| Formula | Case | Method | Y-O(carboxy) bond length [angstrom] | Y–N_amine bond distance [angstrom] | d_min(Y–OH2) [angstrom] | Largest Y–Ow bond distance [angstrom] |
|---|---|---|---|---|---|---|
| [Y(C₂H₄NO₂)(H₂O)₆]2+ cation in aqueous media | dodecahedral, singlet, ligand bound by 1 amine N and 1 carboxyl O; ligand, in any protonation state: glycinate | B3LYP-D4/C-PCM with no outer waters | 2.277 | 2.502 | 2.391 | 2.440 |